First-principles data

PET-MAD-S 1.6+D3(BJ) (machine-learned potential) gives HgZnSTe (space group No. 24) a volume of 26 Å³/atom. GAM gives intermetallic Nb4Mo3Pt (space group No. 47) (+4.5% isotropic strain within the (001) plane) a density of states within about 0.2 eV of the Fermi level of 0.761 states/eV per atom, an energy relative to the unstrained cell of 66.47 meV/atom and a mean in-plane stress, positive in tension of 13.56 GPa.